DFT results

## tetragonal EuPdGe₃ in I4mm, on the lattice of EuNiGe3
r²SCAN results
N(E) within ~0.2 eV of EF: 0.458 states/eV per atom
spin polarisation in the vicinity of the Fermi level: 29.95 %
highest spin moment of any atom: 6.807 Bohr magnetons

## inverse Heusler Co₂NiGa
PBEsol results
N(E) within ~0.2 eV of EF: 1.496 states/eV per atom
Fermi velocity averaged over the Fermi surface: 1.630 10⁵ m/s
spin polarisation in the vicinity of the Fermi level: -69.64 %
highest spin moment of any atom: 1.525 Bohr magnetons